DFT results

ZnTlAs3O6 (space group R3) by r2SCAN (remark: doubtful) → m_h* (harmonic average over directions) 1.151 m_0
strontium mercury arsenide Sr2HgAs2 (space group Cmc2_1) by r²SCAN+D4+SOC → m_h* (harmonic average over directions) 0.192 m_0
lithium silver tantalum oxide LiAgTa2O6 (space group R3) by r2SCAN (remark: doubtful) → m_h* (harmonic average over directions) 1.871 m_0
PCl3 (space group P-1) by rVV10 (remark: doubtful) → m_h* (harmonic average over directions) 1.552 m_0
Au4S4IBr3 (space group P1) by r²SCAN+D3(BJ) (remark: doubtful) → m_h* (harmonic average over directions) 1.851 m_0
Ga4Te3SSe2 (space group Cm) by WC → m_h* (harmonic average over directions) 0.246 m_0
barium lutetium iron oxide Ba2LuFeO6 (space group Fm-3m) by PBEsol (remark: not the ground state; doubtful) → m_h* (harmonic average over directions) 2.147 m_0
CaLaAsS (space group R3m) by r2SCAN → m_h* (harmonic average over directions) 0.624 m_0
Ga2Se2S (space group Cm) by LDA → m_h* (harmonic average over directions) 0.613 m_0, alloy formation enthalpy from the Cmc21 parent compounds Ga2S3 and Ga2Se3 12.62 meV atom⁻¹
CsHTe3 (space group P21) by r²SCAN+SOC → m_h* (harmonic average over directions) 0.942 m_0
Mg2ZnPb3Se3Te3 (space group P31m) by PBEsol → m_h* (harmonic average over directions) 0.465 m_0, Voigt–Reuss–Hill shear modulus 14.29 GPa, E_Hill 38.25 GPa, Poisson's ratio (Hill) 0.338, polycrystalline longitudinal elastic wave velocity v_l 3.062 km s⁻¹
lanthanum indium copper oxide La3InCu4O8 (space group R-3m) by PBEsol (remark: doubtful) → m_h* (harmonic average over directions) 2.019 m_0
Al5P4Sb (space group I-4) by r2SCAN → m_h* (harmonic average over directions) 0.353 m_0, maximum zone-centre phonon frequency ω_max of the modelled cell 428.5 cm⁻¹
Cd6TeSe5 (space group Cm) by r2SCAN → m_h* (harmonic average over directions) 0.281 m_0, maximum zone-centre phonon frequency ω_max of the modelled cell 190.3 cm⁻¹, alloy formation enthalpy from the R3m parent compounds CdSe and CdTe 9.458 meV atom⁻¹
strontium palladium hydride SrPdH2 (space group R-3m) by BEEF-vdW → m_h* (harmonic average over directions) 0.401 m_0, Voigt–Reuss–Hill shear modulus 11.88 GPa, E_Hill 31.84 GPa, single-crystal elastic constant C11 56.99 GPa, single-crystal elastic constant C12 21.11 GPa
Na2InSbI3Br3 (space group P1) by r2SCAN → m_h* (harmonic average over directions) 0.411 m_0, maximum zone-centre phonon frequency ω_max of the modelled cell 163.4 cm⁻¹, alloy formation enthalpy from the R3 parent compounds Na2InSbI6 and Na2InSbBr6 11.72 meV atom⁻¹